DFT results

Within SevenNet-0 (machine-learned potential), hexagonal Pb₂Cu₄Zr₃ in P6̄2m is found to have a volume of 19 A^3/atom.
Within DFT (PBEsol), rhombohedral TiSiC₂ in R3m (uniaxially strained by +0.8% along [0001]) is found to have a lowest q = 0 optical phonon frequency ν_opt (minus sign if imaginary) of 163.1 cm-1.
Within PW91, chalcopyrite magnesium silicon nitride in I4̄2d is found to have a volume of 11 A^3/atom.
Within WC, PdNiSi2 in P21/m (-1.5% biaxial strain in the (001) plane) is found to have a mean density of states in a window of roughly ±0.4 eV centred on E_F of 0.286 states/eV per atom.